Calculated properties

CuAl (R-3m, No. 166), (11-20) face, t_film = 4.2 Å
functional: PET-OMat-S (machine-learned potential)
surface formation energy: 1.32 J/m^2

In4AlP2As3 (I-4m2), (100) surface, 4.2 Å film
functional: DFT-PBEsol
surface formation energy: 0.54 J/m^2

AlMn2As (P21, No. 4), (100) face, t_film = 14.1 Å
functional: DFT (LDA)
remark: doubtful: it includes the strain energy of another functional's geometry
surface formation energy: 1.93 J/m^2

Nb2AsP (Imm2, No. 44), (010) face, t_film = 3.4 Å
functional: PET-MAD-S 1.6 (machine-learned potential)
surface formation energy: 1.96 J/m^2